compound & symmetry & method & remark & harmonic mean of the directional hole effective masses [m_e] \\
\hline
Cs2RbCr3Se6 (cesium rubidium chromium selenide) & #8 & r2SCAN & doubtful: two programs disagree under PBEsol & 0.996 \\